DFT results

r2SCAN meta-GGA run on ZrTiSi (P4/nmm), SL with (m, n) = (1, 1) finished: elastic constant C33 = 287.1 GPa, elastic constant C44 = 60.78 GPa, Poisson's ratio (Hill average) = 0.324